With r2SCAN+U, we obtain for orthorhombic Ni₄GeO₆ (Pmma, orthorhombic) a formation energy of -1.41 eV/atom.

As measured, TeO2 (Pbca) has a formation enthalpy of -323 kJ/mol (orthorhombic). With HSE, we obtain for beta-TeO₂ a formation energy of -0.94 eV/atom.

With HSE, we obtain for monoclinic Sr₃La(CN₂)₂F₅ (Cm, monoclinic) a formation energy of -2.44 eV/atom.

With r²SCAN, we obtain for cubic Au₃TaS₄ (P4̄3m, cubic) a formation energy of -0.39 eV/atom.